At the DFT-LDA level, substitutional nitrogen on the boron site (N_B) in chromium tetraboride (CrB₄) in Immm (1 of 24 replaced) (remark: doubtful: it includes the strain energy of another functional's geometry) shows a substitution energy of 1.71 eV.

At the LDA+U level, Ag substituting for Na (site 1 of 2) in Na2Li2NpO5 in Cm (1 in 8) shows a total spin moment per cell of 4 μ_B and a maximum site-projected spin moment of 0.989 μ_B.

At the HSE06+D3(BJ) level, Sn substituting for Ga (site 2 of 8) in Ga8Se5S3 in P3m1 (1 in 24) shows a calculated width of the largest electronic gap close to E_F of 0.710 eV, a calculated highest occupied to lowest unoccupied eigenvalue gap of 0.344 eV and a maximum site-projected spin moment of 0.155 μ_B.

At the HSE level, the (100) facet of scandium molybdenum silicide (Sc₂MoSi₂) in P4/mbm (film 13.3 angstroms in thickness) shows a workfunction of 3.70 eV.

According to rev-vdW-DF2, TaNbPt₃S₂Se₈ in Cm has an electronic DOS in a window of about ±0.4 eV centered on the Fermi energy of 0.350 states/eV per atom and a formation energy referenced to the C2/m phases of Ta₂Pt₃S₂Se₈ and Nb₂Pt₃S₂Se₈ of -0.201 meV/atom.

At the DFT-LDA level, the (11-20) surface of Ti2NAs in R3m (9.4 Å film) shows a workfunction of 4.26 eV.

According to DFT-LDA, BaSrAgSb in F-43m has a calculated width of the largest electronic gap close to E_F of 0.204 eV and a calculated highest occupied to lowest unoccupied eigenvalue gap of 0.204 eV.

At the r²SCAN level, substitutional tin on the niobium site (Sn_Nb) (site 2 of 2) in niobium vanadium nitride (NbVN₂) in P6̄m2 (1 of 12 replaced) shows a unit-cell parameter a of 2.879 Å, a cell parameter along the c axis of 16.22 Å, an average nearest-neighbor distance at the 6-coordinate dopant site of 2.302 Å and a change in cell volume per atom of 0.895 %.

According to r²SCAN, Fe substituting for Co in CuCoSnS4 in Imma (1 in 4) has a unit-cell parameter a of 7.008 Å, a b of 7.157 Å, a cell parameter along the c axis of 9.993 Å, an average nearest-neighbor distance at the 6-coordinate dopant site of 2.354 Å and a change in cell volume per atom of 0.412 %.

According to rVV10, SbSe₁₁Cl₆ in Cm (far configuration) has a unit-cell parameter a of 14.42 Å, a b of 11.18 Å, a cell parameter along the c axis of 12.92 Å and a shortest Sb–Sb distance of 4.402 Å.

At the r²SCAN level, Cd₂Hg₂SiGeSe₈ in C2 shows a mean atomic volume of 26.8 A^3/atom.

At the HSE level, the (100) surface of YNiCuSi2 in I-4m2 (11.8 Å film) shows a workfunction of 4.29 eV.

According to BEEF-vdW, intermetallic HfZrInAl in P4mm has an electronic DOS in a window of about ±0.4 eV centered on the Fermi energy of 0.682 states/eV per atom.

At the AM05 level, Ag substituting for W in WAlO4 in C2/m (1 in 8) shows a calculated highest occupied to lowest unoccupied eigenvalue gap of 0.203 eV.

At the r²SCAN level, neutral antisite carbon on the sulfur sublattice (C_S) in Y₄CNS₂ in P3̄m1 (32 atoms/cell) shows a mean outward relaxation of the nearest neighbours around the defect of -0.180 Å and a maximum change in position of a host atom of 0.225 Å.

According to HISS, the (010) facet of yttrium scandium indium selenide (Y₂ScIn₃Se₆) in C2/m (film 18.0 angstroms in thickness) has an ionization potential of 4.10 eV.

At the PET-MAD-S 1.6 (machine-learned potential) level, intermetallic LaPd₅Al₂ in I4/mmm shows a min. optical phonon freq. at Γ (imag. as negative) of 71.65 1/cm.

According to SCAN, strontium tin ruthenium oxide (Sr₂SnRuO₆) in C2/m (remark: doubtful: the run may have ended in a false, metastable or unconverged electronic or spin state) has an electronic DOS in a window of about ±0.4 eV centered on the Fermi energy of 0.685 states/eV per atom and a maximum site-projected spin moment of 0.000 μ_B.

At the HSE12 level, the (110) surface of Nb3Ir4Zn in P4/mmm (8.1 Å film) shows a calculated electronic band gap of 0.00 eV.

At the GGA-PBEsol level, a two-dimensional structure of LiH₂N shows an ionization potential of 4.37 eV.

According to OFR2, AuN2Te in P-1 (remark: doubtful: it includes the strain energy of another functional's geometry) has a ΔE_f of -0.01 eV/atom.

At the MVS level, the (100) facet of PtGeS in Pca2₁ (film 8.8 angstroms in thickness) shows a conduction band minimum below the vacuum level of 4.70 eV.

At the HSE level, the (101) facet of intermetallic Sr₃Au₂Sn in P4/mmm (film 14.4 angstroms in thickness) shows a workfunction of 3.13 eV.

At the HSE level, substitutional tin on the titanium site (Sn_Ti) (14-fold site) in Ti₄GeN₂ in Cmcm (1 of 24 replaced) shows a substitution energy of 4.46 eV.

At the r2SCAN+SOC level, substitutional zirconium on the platinum site (Zr_Pt) in intermetallic Pt₂Al₃ in P3̄m1 (1 of 18 replaced) (remark: doubtful: it includes the strain energy of another functional's geometry) shows a substitution energy of 4.70 eV.

According to GGA-PBEsol, yttrium palladium silicide (YPd₂Si) in Pnma has a calculated electronic band gap of 0.00 eV.

According to r2SCAN+D3(BJ)-ATM, HfZrS₂Se₂ in P2₁/m has a ΔE_f of -1.72 eV/atom.

At the r2SCAN+SOC level, substitutional sulfur on the tellurium site (S_Te) (site 1 of 3) in a sheet of tantalum telluride (Ta₂Te₃) (1 of 18 replaced) (remark: doubtful: it includes the strain energy of another functional's geometry) shows a substitution energy of -1.05 eV.

At the WC level, the (100) facet of rubidium lithium bromide (RbLiBr₂) in P4/nmm (film 10.0 angstroms in thickness) shows a conduction band minimum below the vacuum level of 1.96 eV.

At the HSE level, neutral antisite aluminum on the boron sublattice (Al_B) in ruthenium aluminum boride (Ru₄Al₃B₂) in P4/mmm (36 atoms/cell) shows an electronic DOS in a window of about ±0.4 eV centered on the Fermi energy of 0.183 states/eV per atom.

At the GGA-PBEsol level, substitutional arsenic on the oxygen site (As_O) (site 1 of 7) in lithium chromium pyrophosphate (LiCrP₂O₇) in P2₁ (1 of 28 replaced) shows a total spin moment per cell of 11 μ_B and a maximum site-projected spin moment of 2.486 μ_B.

At the r²SCAN level, the (010) facet of CdGePAs in Cc (film 12.4 angstroms in thickness) shows an E_surf of 0.65 J m-2.